Computed values

Task: estimate the scalar-relativistic r2SCAN result for an isolated pair of neutral Si and Ta atoms (lowest electronic state found, relative to the separate atoms) (remark: not checked against measurements; lacks spin-orbit coupling, which matters here).
Answer: interaction energy ΔE_int at 1.5 Å 10.97 eV, interaction energy ΔE_int at 1.6 Å 5.802 eV, interaction energy ΔE_int at 1.8 Å 0.011 eV, interaction energy ΔE_int at 2 Å -2.392 eV and interaction energy ΔE_int at 2.2 Å -3.177 eV

Task: estimate the scalar-relativistic MP2 result for a free pair of neutral bromine and tellurium atoms (ΔE = E_pair − ΣE_atom, lowest electronic state identified) (remark: not checked against measurements).
Answer: interaction energy ΔE_int at 0.35 Å 7318.8 eV, interaction energy ΔE_int at 0.4 Å 5123.2 eV, interaction energy ΔE_int at 0.8 Å 555.0 eV, interaction energy ΔE_int at 0.9 Å 342.7 eV, interaction energy ΔE_int at 1 Å 219.1 eV and interaction energy ΔE_int at 1.1 Å 144.6 eV

Q: What does scalar-relativistic ωB97M-V give for a free pair of neutral sulfur and silver atoms (ΔE = E_pair − ΣE_atom, lowest electronic state identified) (remark: not checked against measurements)?
A: The interaction energy ΔE_int at 2 Å is -1.698 eV and the interaction energy ΔE_int at 2.2 Å is -2.356 eV.

Q: What does scalar-relativistic LDA give for a free pair of neutral nitrogen and rhenium atoms (ΔE = E_pair − ΣE_atom, lowest electronic state identified) (remark: not checked against measurements; lacks spin-orbit coupling, which matters here)?
A: The interaction energy ΔE_int at 1.4 Å is -5.077 eV and the interaction energy ΔE_int at 1.5 Å is -6.984 eV.

Task: estimate the scalar-relativistic LDA result for a free pair of neutral tellurium and platinum atoms (ΔE = E_pair − ΣE_atom, lowest electronic state identified) (remark: not checked against measurements; lacks spin-orbit coupling, which matters here).
Answer: interaction energy ΔE_int at 2 Å -3.086 eV and interaction energy ΔE_int at 2.2 Å -4.858 eV

Q: What does scalar-relativistic LDA give for a free pair of neutral selenium and mercury atoms (ΔE = E_pair − ΣE_atom, lowest electronic state identified) (remark: not checked against measurements)?
A: The interaction energy ΔE_int at 2.4 Å is -1.096 eV.

Task: estimate the scalar-relativistic PBE0 result for a free pair of neutral silicon and cobalt atoms (ΔE = E_pair − ΣE_atom, lowest electronic state identified) (remark: not checked against measurements).
Answer: interaction energy ΔE_int at 1.1 Å 32.08 eV, interaction energy ΔE_int at 1.2 Å 19.56 eV, interaction energy ΔE_int at 1.3 Å 11.74 eV, interaction energy ΔE_int at 1.4 Å 6.751 eV, interaction energy ΔE_int at 1.5 Å 3.227 eV and interaction energy ΔE_int at 1.6 Å 0.905 eV

Q: What does scalar-relativistic CCSD(T) give for an isolated pair of neutral Xe and Hf atoms (lowest electronic state found, relative to the separate atoms) (remark: not checked against measurements; lacks spin-orbit coupling, which matters here)?
A: The interaction energy ΔE_int at 3.25 Å is 0.186 eV and the interaction energy ΔE_int at 3.5 Å is 0.089 eV.

Q: What does scalar-relativistic r2SCAN give for a free pair of neutral niobium and barium atoms (ΔE = E_pair − ΣE_atom, lowest electronic state identified) (remark: not checked against measurements)?
A: The interaction energy ΔE_int at 2.4 Å is -1.090 eV and the interaction energy ΔE_int at 2.6 Å is -1.568 eV.

Q: What does scalar-relativistic MP2 give for an isolated pair of neutral Si and Br atoms (lowest electronic state found, relative to the separate atoms) (remark: not checked against measurements)?
A: The interaction energy ΔE_int at 1.8 Å is -1.363 eV and the interaction energy ΔE_int at 2 Å is -3.294 eV.

Q: What does scalar-relativistic r2SCAN give for a free pair of neutral manganese and yttrium atoms (ΔE = E_pair − ΣE_atom, lowest electronic state identified) (remark: not checked against measurements)?
A: The interaction energy ΔE_int at 1.2 Å is 37.09 eV, the interaction energy ΔE_int at 1.3 Å is 22.00 eV, the interaction energy ΔE_int at 1.4 Å is 12.79 eV, the interaction energy ΔE_int at 1.5 Å is 7.025 eV, the interaction energy ΔE_int at 1.6 Å is 3.594 eV and the interaction energy ΔE_int at 1.8 Å is 0.744 eV.

Task: estimate the scalar-relativistic MP2 result for a free pair of neutral aluminum and iodine atoms (ΔE = E_pair − ΣE_atom, lowest electronic state identified) (remark: not checked against measurements).
Answer: interaction energy ΔE_int at 0.25 Å 7378.3 eV, interaction energy ΔE_int at 0.3 Å 4921.7 eV, interaction energy ΔE_int at 0.35 Å 3417.9 eV, interaction energy ΔE_int at 0.4 Å 2413.9 eV, interaction energy ΔE_int at 0.45 Å 1748.5 eV and interaction energy ΔE_int at 0.6 Å 772.8 eV

Task: estimate the scalar-relativistic ωB97M-V result for a free pair of neutral copper and palladium atoms (ΔE = E_pair − ΣE_atom, lowest electronic state identified) (remark: not checked against measurements).
Answer: interaction energy ΔE_int at 0.7 Å 591.2 eV, interaction energy ΔE_int at 0.8 Å 349.1 eV, interaction energy ΔE_int at 0.9 Å 215.2 eV, interaction energy ΔE_int at 1 Å 134.9 eV, interaction energy ΔE_int at 1.1 Å 84.88 eV and interaction energy ΔE_int at 1.2 Å 53.57 eV

Task: estimate the scalar-relativistic Hartree-Fock result for a free pair of neutral manganese and copper atoms (ΔE = E_pair − ΣE_atom, lowest electronic state identified) (remark: not checked against measurements).
Answer: interaction energy ΔE_int at 0.25 Å 7805.5 eV, interaction energy ΔE_int at 0.3 Å 5046.7 eV, interaction energy ΔE_int at 0.35 Å 3445.6 eV, interaction energy ΔE_int at 0.4 Å 2437.8 eV, interaction energy ΔE_int at 0.45 Å 1674.2 eV and interaction energy ΔE_int at 0.5 Å 1169.5 eV

Task: estimate the scalar-relativistic r2SCAN result for an isolated pair of neutral Ca and Nb atoms (lowest electronic state found, relative to the separate atoms) (remark: not checked against measurements).
Answer: interaction energy ΔE_int at 2 Å 0.922 eV, interaction energy ΔE_int at 2.2 Å -0.331 eV and interaction energy ΔE_int at 2.4 Å -0.982 eV

Q: What does scalar-relativistic MP2 give for a free pair of neutral hydrogen and cobalt atoms (ΔE = E_pair − ΣE_atom, lowest electronic state identified) (remark: not checked against measurements; less sure, as one determinant describes the pair poorly)?
A: The interaction energy ΔE_int at 1.1 Å is -0.259 eV.

Q: What does scalar-relativistic PBE0 give for an isolated pair of neutral Xe and Bi atoms (lowest electronic state found, relative to the separate atoms) (remark: not checked against measurements; lacks spin-orbit coupling, which matters here)?
A: The interaction energy ΔE_int at 2 Å is 11.27 eV, the interaction energy ΔE_int at 2.2 Å is 5.874 eV, the interaction energy ΔE_int at 2.4 Å is 3.216 eV, the interaction energy ΔE_int at 2.6 Å is 1.969 eV, the interaction energy ΔE_int at 2.8 Å is 1.437 eV and the interaction energy ΔE_int at 3 Å is 0.814 eV.

Task: estimate the scalar-relativistic LDA result for a free pair of neutral nickel and zirconium atoms (ΔE = E_pair − ΣE_atom, lowest electronic state identified) (remark: not checked against measurements).
Answer: interaction energy ΔE_int at 1.2 Å 33.59 eV, interaction energy ΔE_int at 1.3 Å 18.01 eV, interaction energy ΔE_int at 1.4 Å 8.518 eV, interaction energy ΔE_int at 1.5 Å 2.747 eV, interaction energy ΔE_int at 1.6 Å -0.733 eV and interaction energy ΔE_int at 1.8 Å -3.986 eV

Task: estimate the scalar-relativistic CCSD(T) result for a free pair of neutral neon and cesium atoms (ΔE = E_pair − ΣE_atom, lowest electronic state identified) (remark: not checked against measurements; the basis may hold a barely bound electron too tightly).
Answer: interaction energy ΔE_int at 0.35 Å 2783.9 eV

Q: What does scalar-relativistic ωB97M-V give for a free pair of neutral arsenic and molybdenum atoms (ΔE = E_pair − ΣE_atom, lowest electronic state identified) (remark: not checked against measurements)?
A: The interaction energy ΔE_int at 0.3 Å is 8744.2 eV, the interaction energy ΔE_int at 0.35 Å is 5866.4 eV, the interaction energy ΔE_int at 0.4 Å is 4065.7 eV, the interaction energy ΔE_int at 0.45 Å is 2936.3 eV, the interaction energy ΔE_int at 0.5 Å is 2151.6 eV and the interaction energy ΔE_int at 0.6 Å is 1133.5 eV.

Q: What does scalar-relativistic r2SCAN give for a free pair of neutral tellurium and hafnium atoms (ΔE = E_pair − ΣE_atom, lowest electronic state identified) (remark: not checked against measurements)?
A: The interaction energy ΔE_int at 0.9 Å is 449.8 eV and the interaction energy ΔE_int at 1 Å is 288.2 eV.

Task: estimate the scalar-relativistic MP2 result for a free pair of neutral zirconium and barium atoms (ΔE = E_pair − ΣE_atom, lowest electronic state identified) (remark: not checked against measurements; less sure, as one determinant describes the pair poorly).
Answer: interaction energy ΔE_int at 2.4 Å 0.466 eV and interaction energy ΔE_int at 2.6 Å 0.269 eV

Q: What does scalar-relativistic MP2 give for a free pair of neutral vanadium and iridium atoms (ΔE = E_pair − ΣE_atom, lowest electronic state identified) (remark: not checked against measurements; lacks spin-orbit coupling, which matters here)?
A: The interaction energy ΔE_int at 1 Å is 129.1 eV, the interaction energy ΔE_int at 1.1 Å is 74.20 eV and the interaction energy ΔE_int at 1.2 Å is 40.99 eV.

Q: What does scalar-relativistic ωB97M-V give for a free pair of neutral nitrogen and chlorine atoms (ΔE = E_pair − ΣE_atom, lowest electronic state identified) (remark: not checked against measurements)?
A: The interaction energy ΔE_int at 0.8 Å is 68.55 eV, the interaction energy ΔE_int at 0.9 Å is 36.68 eV, the interaction energy ΔE_int at 1 Å is 18.41 eV, the interaction energy ΔE_int at 1.1 Å is 8.130 eV, the interaction energy ΔE_int at 1.2 Å is 2.460 eV and the interaction energy ΔE_int at 1.3 Å is -0.571 eV.